Computed values

Q: What does r2SCAN+rVV10 give for the etch step NF3(g) → F (on 3 Pd) + NF2 (on 1 Pd) (NF3 breaking its N-F bond) on pristine Pd(111) surface (1.05 nm² cell) (remark: r2SCAN+rVV10's magnetism here may be an artefact)?
A: The F-N separation at the saddle point (bond broken in the reaction) is 1.62 angstrom and the lower-bound estimate of the imaginary harmonic frequency at the transition state is 293 cm⁻¹.

Q: What does DFT-LDA give for monoclinic HfO2 (P21/c) (clamped to the polar phase's (011) plane at -2% biaxial strain, in its own lowest orientation) (remark: not checked against measurements)?
A: The film energy relative to the polar orthorhombic phase (Pca2_1) film is -36.7 meV per formula unit.

Task: estimate the transition-state theory on r2SCAN+rVV10 result for the reaction Si-OH + HF → Si-F + H2O of one molecule with one Si-OH bond in amorphous SiO2 with one OH group per six Si atoms (Si36O75H6 model) (at one 1.62 Å bond picked for a low transition state, with the attacked Si bonded to 4 O, and the leaving O to 1 H and 1 Si at an angle of 118° to the bond) (remark: not checked against measurements; the glass is a bond-switching model; may be several orders of magnitude too high; the highest of 2 saddles; no tunnelling or back reaction).
Answer: log10 rate coefficient (s⁻¹, molecule already at the bond, 25 °C) -2.4 and log₁₀ of the pseudo-first-order rate constant per bond in s⁻¹, in equilibrium with gas at 1 bar and 25 °C -2.4

Q: What does DD-r2SCAN give for Ge on Si's site next to a vacancy of N in β-Si3N4 (space group P63/m) (on the N site with 3 Si neighbours at a mean 1.74 Å, net spin 1 μB at charge -2 and 0 μB at charge -3, in a metastable form at charge -3) (remark: such values missed their lab check)?
A: The E_em for electron capture at q = -2 (vertical, if radiative) is 0.40 eV, the vertical optical ionization energy, electron to the conduction band, initial charge state -3 is 2.52 eV, the vertical photoluminescence energy for hole capture at charge -3 is 4.43 eV and the vertical photoionisation energy for hole release from charge state -2 is 6.56 eV.